DFT results

Ti<sub>2</sub>Co<sub>3</sub>Sn<sub>2</sub> [R3m], Cu-on-Co substitution (Cu<sub>Co</sub>) (site 3 of 3), substituted fraction x = 1/12 | r2SCAN meta-GGA | density of states within about 0.4 eV of the Fermi level 0.518 states/eV per atom | spin polarisation near the Fermi level 12.31 % | net spin moment of the cell 5.97 μB | largest spin moment on one atom 1.329 μB
Y2Pd2Ga [P4/mbm] | optPBE-vdW | density of states within about 0.4 eV of the Fermi level 0.615 states/eV per atom
Cr<sub>12</sub>GaSn<sub>2</sub> [I4/m] | r2SCAN meta-GGA | density of states within about 0.4 eV of the Fermi level 0.619 states/eV per atom | energy of mixing from Cr4Sn and Cr4Ga in the I4/m structure 1.472 meV/atom
MoCo3Ni4 [I4/mmm], (100) surface, 6.9 Å film | HISS (remark: doubtful: it includes the strain energy of another functional's geometry) | surface energy 1.4 J/m2